DFT results

reaction 5 Al(CH3CH(CH2)CH3)3(g) + ScCp2Cl(g) → Al3Sc(s) + AlCp(g) + AlCl(g) + CpH(g) + 15 CH3C(CH2)CH3(g) + 7 H2(g) by rev-vdW-DF2 (remark: this method missed its lab check, putting depositions too far uphill) -> electronic reaction energy 13.93 eV, reaction free energy with each gas at 1 bar (200 °C) -1.67 eV, reaction free energy with each gas at 1 bar (300 °C) -4.45 eV, reaction free energy with each gas at 1 bar (400 °C) -7.24 eV
non-crystalline SiO2 with 4.1 surface OH groups per square nanometer, reaction HCOOH → O2CH* + H* (by O-H scission, opening one of the surface's Si-O bonds), supercell area 1.45 nm², p_gas = 10 Pa by transition-state theory on ωB97M-V//r²SCAN+rVV10 (remark: r2SCAN+rVV10 missed its lab check on sticking probabilities; a lower path may exist; one patch of a glass that a learned potential made; the slab has a lower form; with estimated vibrations) -> log10 of the rate constant of the reaction from the adsorbed state in s⁻¹ (250 °C) 0.3
AlN(0001) with 75% of the surface Al atoms bearing NH2 and 25% bearing NH3, reaction Ru(cymene)(chd) → Ru(cymene)* + chd (Ru(cymene)(chd) = (1,3-cyclohexadiene)(p-cymene)ruthenium), supercell area 1.00 nm², p_gas = 10 Pa by transition-state theory on HSE06-D3(BJ)//r²SCAN+rVV10 (remark: r2SCAN+rVV10 missed its lab check on sticking probabilities; a lower path may exist; an upper limit; crowded by its periodic images; from a constrained structure, not a true saddle; its electronic state is in doubt; the polar slab has an unscreened field; with estimated vibrations) -> log10 of the net rate per site in s⁻¹, ignoring competing reactions (150 °C) -28.1, log10 of the net rate per site in s⁻¹, ignoring competing reactions (250 °C) -23.1, log10 of the net rate per site in s⁻¹, ignoring competing reactions (350 °C) -19.7, log10 of the net rate per site in s⁻¹, ignoring competing reactions (450 °C) -17.3
gas-phase dissociative ionization e⁻ + AlH2(OSiMe3) → AlH(OSiMe3) + H⁺ + 2 e⁻ by B2GP-PLYP-D3(BJ)//ωB97X-D3(BJ) (remark: not checked against measurements) -> thermochemical threshold energy at 0 K 17.07 eV
the reaction CH2OH* → CHOH* + H* on Ru(0001) precovered with 3.9 O per nm², 1.02 nm² cell by r²SCAN+rVV10//rev-vdW-DF2 (remark: the same calculation in rev-vdW-DF2 missed its lab check on clean surfaces' barriers) -> activation barrier from the adsorbed reactant 0.51 eV, reverse activation barrier from the separately adsorbed products 0.70 eV, energy of the transition state less that on the clean surface, both relative to the gas 0.42 eV
low-density non-crystalline InGaZnO4 (mass density 5.24 g/cm³), Zn atom (bonded to 4 O; 2.80 Å from the defect) at interstitial H (charge +1; as a hydroxyl; nearest metals Ga at 2.4 Å, Ga at 2.5 Å, Ga at 2.5 Å, Ga at 2.6 Å and Zn at 2.8 Å) by LAK on r²SCAN geometries (remark: such values missed their lab check; a learned potential made the glass) -> quadrupole coupling C_Q of ⁶⁷Zn 50.1 MHz
amorphous oxide with a metal composition of In:Ga:Zn = 4:2:3, O atom (bonded to 2 In, 1 Ga and 1 Zn at 1.86 to 2.33 Å), defect-free quenched configuration #3 by LAK on r²SCAN geometries (remark: such values missed their lab check; a learned potential made the glass) -> quadrupole coupling C_Q of ¹⁷O -2.43 MHz
interstitial Rb in amorphous Si3N4, +1 charge state, average over supercells by HSE06 on r²SCAN geometries (remark: not checked against measurements; a learned potential made the glass; the guest binds to a flaw of the glass in some cells; a lower path may be missing) -> barrier to migrate 10 Å from its lowest site 6.81 eV
the gas-phase reaction Ti(tBu)(OMe)3 → TiH(OMe)3 + Me2C=CH2 by r²SCAN-D4//PBE0-D3(BJ) (remark: not checked against measurements) -> reaction enthalpy at 298 K 111.8 kJ/mol
isolated neutral W–Tl atom pair, lowest-energy state found, classical scattering from the repulsive branch, as a function of c.m. collision energy by scalar-relativistic MP2 (remark: not checked against measurements; less sure, as one determinant describes the pair poorly) -> momentum-transfer cross section (at 100 eV) 5.89 Å², momentum-transfer cross section (at 300 eV) 3.84 Å²
β-N4Si3, Al_Si-Si_N, charge +2, C1 symmetry, local vibrational mode: the highest of 3, mostly of atoms other than the defect's Al, in a phonon gap by r²SCAN (remark: its lab check passed, but had no case like this) -> isotope shift of the harmonic wavenumber (¹⁵N in place of ¹⁴N at an N 2.06 Å from the defect's Al) -12.6 cm-1
3C-SiC (F-43m) with Te on 3.12% of the Si sites (1.5×10²¹ cm⁻³), periodic array of neutral dopants, at the undoped r2SCAN lattice, site symmetry -43m by r²SCAN (remark: not checked against measurements; another form is close in energy, and other methods may prefer it) -> change from spin-orbit coupling in the Fermi level's depth in the band (undoped host with as many electrons in rigid bands) 0.000 eV
atomic O adsorbed on bare rutile SnO2(110), coverage 0.78 per nm² by r²SCAN+rVV10 -> deformation energy of the surface 1.01 eV, interaction energy of the deformed adsorbate and surface -3.26 eV, nonlocal dispersion term of the adsorption energy -0.13 eV, zero-point energy change on adsorption 0.08 eV, highest harmonic wavenumber of the adsorbate 848 cm-1
bare W(110), trichloro(cyclopentadienyl)hafnium adsorbed on a full inhibitor layer of acetylacetone (enol) (bound by Hacac → C5H7O2* + ½ H2; 2.7 per nm²), 1.48 nm² cell, gas at 10 Pa by transition-state theory on rev-vdW-DF2//r²SCAN+rVV10 (remark: not checked against measurements; with estimated vibrations) -> log10 of the equilibrium fractional coverage by the intact molecule, ignoring reactions (250 °C) -10.2
clean (001) face of HfO2 in the monoclinic phase, surface Hf atom (bonded to 4 O, and to O of the adsorbate; 0.8 Å below the adsorbate-free surface's top heavy atom) beside intact adsorbed acetic acid, areal coverage of 0.95 per square nanometer by PBEsol ΔSCF on r²SCAN+rVV10 geometries (remark: its lab check passed, but had no case like this; the surface is metastable, as it has a lower form; its calibration, in a metal, may not carry over; at best metastable, as a reacted form is lower; a bond of the surface opens; less sure for a transition metal in a compound) -> core-level Hf 4f7/2 binding energy (from the vacuum level of the adsorbate-free surface, calibrated to one measured line) 21.61 eV
amorphous oxide with a metal composition of In:Ga:Zn = 3:2:1, O atom (bonded to 2 In, 1 Ga and 1 Zn at 2.01 to 2.15 Å), defect-free quenched configuration #1 by r²SCAN (remark: such values missed their lab check; a learned potential made the glass) -> quadrupole coupling C_Q of ¹⁷O 1.84 MHz, field-gradient asymmetry η 0.24